DFT results

We ran DD-PBE0 on HSE06 geometries on a substitutional Co impurity at the Zr site in monoclinic ZrO2 (P21/c) (charge +1, spin 2, about C1 symmetry, nucleus: O with 1 Co at 2.19 Å and 2 Zr at 2.25 to 2.28 Å, 2.19 Å from the atom with the most spin) (remark: a lower, rearranged state exists; the ground state is unsure) and found that its isotropic part of the ¹⁷O hyperfine tensor is -22.4 MHz, its axial component of the ¹⁷O hyperfine tensor, (A∥ − A_iso)/2 is -30.3 MHz, its ¹⁷O quadrupolar coupling constant C_Q is -14.5 MHz and its Voronoi spin population of the atom is 0.955 electrons. We ran DFT-HSE06 on the complex formed by a substitutional F impurity at the O site and a substitutional La impurity at the Al site in alpha-Al2O3 (charge 0, spin 1/2, about C1 symmetry, nucleus: O with 4 Al at 1.87 to 2.01 Å, 1.9 Å from the atom with the most spin) (remark: this charge is never the stable one) and found that its isotropic part of the ¹⁷O hyperfine tensor is -65.2 MHz, its axial component of the ¹⁷O hyperfine tensor, (A∥ − A_iso)/2 is -5.06 MHz, its ¹⁷O quadrupolar coupling constant C_Q is 1.71 MHz, its asymmetry of the EFG tensor is 0.36, its Voronoi spin population of the atom is 0.052 electrons and its PAW-sphere s spin population of the atom is 0.007 electrons.